First-principles data

formula, symmetry, functional, remark, result
Bi2Te2O7, C2/m, r2SCAN meta-GGA, has imaginary modes, electronic permittivity 4.72; refractive index 2.17; birefringence 0.374; reflectance below the gap 0.136; electronic polarisability 24.5 Å³ per formula unit; highest polar longitudinal frequency 746 cm-1
potassium hexabromostannate (K2SnBr6), P4/mnc, HSE06 hybrid DFT, -, electronic permittivity 3.33; refractive index 1.83; birefringence 0.027; reflectance below the gap 0.085; electronic polarisability 29.8 Å³ per formula unit